DFT results

crystal	case	theory	remark	result
OH-terminated amorphous HfO2 (6.7 OH nm⁻²)	reaction [C4H9S]* + HfCpCl3 → Cl* + [C4H9S]Hf(C5H5)Cl2 (HfCpCl3 = trichloro(cyclopentadienyl)hafnium) at a full inhibitor layer of butanethiol (bound by BuSH + OH* → C4H9S* + H2O; 3.3 per nm²), A = 1.19 nm², P = 10 Pa	transition-state theory on rev-vdW-DF2//r2SCAN+rVV10	not checked against measurements; from a constrained structure, not a true saddle; in the adsorbed product the ligand only bridges to the surface; one patch of a glass that a learned potential made; the constraint may raise the top; the products lie above the transition state; with estimated vibrations	log10(k_−1/s⁻¹) for the reverse step at 250 °C 9.6
bare Cu(100)	reaction [C4H9S]* + MoCl5 → Cl* + [C4H9S]MoCl4 at a full inhibitor layer of butanethiol (bound by BuSH → C4H9S* + ½ H2; 5.9 per nm²), 1.01 nm² cell, gas at 10 Pa	transition-state theory on optB88-vdW//r2SCAN+rVV10	not checked against measurements; a lower path may exist; an inhibitor lifts off the surface, over an unknown barrier; each molecule is taken to wait as the bound ion; from a constrained structure, not a true saddle; includes a rearrangement of the surface; other bonds change too; the top may be a constrained point on the way into the layer; with estimated vibrations	log10(k_−1/s⁻¹) for the reverse step at 400 °C 3.1; log10 γ (γ = reaction probability per collision) at 400 °C -11.7
Ru (0001), bare	reaction C2H5S* → C2H5* + S* at a full inhibitor layer of diethyl sulfide (bound by Et2S → C2H5S* + C2H5*; 2.5 per nm²), 1.57 nm² supercell	transition-state theory on optB88-vdW//r2SCAN+rVV10	r2SCAN+rVV10 missed its lab check on layers' densities and losses; the products may lie far above their lowest places; with estimated vibrations	log10(k_−1/s⁻¹) for the reverse step at 250 °C 4.9
bare W(110)	reaction C8H17S* → C8H17* + S* at a full inhibitor layer of 1-octanethiol (bound by OctSH → C8H17S* + ½ H2; 6.1 per nm²), 1.48 nm² cell	transition-state theory on r2SCAN+rVV10	this method missed its lab check on layers' densities and losses; the products may lie far above their lowest places; with estimated vibrations	log10(k_−1/s⁻¹) for the reverse step at 250 °C 9.1
clean (100)-oriented TiN surface	reaction Mn(EtCp)2 → Mn(EtCp)* + EtCp* (Mn(EtCp)2 = bis(ethylcyclopentadienyl)manganese), A = 1.16 nm², P = 10 Pa	transition-state theory on optB88-vdW//r2SCAN+rVV10	r2SCAN+rVV10 missed its lab check on sticking probabilities; a higher saddle may lie on the way; a lower path may exist; a structure isn't fully relaxed; crowded by its periodic images	log10(k_−1/s⁻¹) for the reverse step at 250 °C 0.8
Mo native oxide, modeled as a-MoO3 with 4.1 OH/nm²	reaction RuCp2 → C10H9Ru* + H* (by C-H scission, and then H2O leaves to the gas, taking the surface's OH with it; RuCp2 = bis(cyclopentadienyl)ruthenium), A = 1.46 nm², P = 10 Pa	transition-state theory on optB88-vdW//r2SCAN+rVV10	r2SCAN+rVV10 missed its lab check on sticking probabilities; a lower path may exist; a spin crossing wasn't calculated; a structure isn't fully relaxed; from a constrained structure, not a true saddle; its electronic state is in doubt; one patch of a glass that a learned potential made; the path was followed in a higher electronic state; with estimated vibrations	log10(k_−1/s⁻¹) for the reverse step at 250 °C 0.3; log10 γ (γ = reaction probability per collision) at 250 °C -7.8
wurtzite-phase ZnO(0001) hydroxylated to a coverage of 5.6 bridge-bonded OH per nm²	reaction O-H* + MoF6 → O-MoF5* + HF (with that O pulled off the surface in the product's settled form), A = 1.08 nm², P = 10 Pa	transition-state theory on r2SCAN+rVV10	this method missed its lab check on sticking probabilities; the polar slab has an unscreened field; the saddle may be that of another motion	log10(k_−1/s⁻¹) for the reverse step at 250 °C 10.5; log10 γ (γ = reaction probability per collision) at 250 °C 0.0
a-Si3N4 with 4.3 NH2/nm² and 4.3 NH/nm²	reaction APTES → SiC9H23NO3* (in which the surface's N-Si bond parts; APTES = (3-aminopropyl)triethoxysilane), A = 1.16 nm², P = 10 Pa	transition-state theory on rev-vdW-DF2//r2SCAN+rVV10	this method missed its lab check on sticking probabilities; its edge-sharing tetrahedra may be unusually reactive; one patch of a glass that a learned potential made; other bonds change too; the slab has a lower form	log10(k_−1/s⁻¹) for the reverse step at 250 °C -2.5